Computed values

LaRhIn5 (space group P4/mmm, no. 123) / r²SCAN / net magnetic moment: 0.00 μB/atom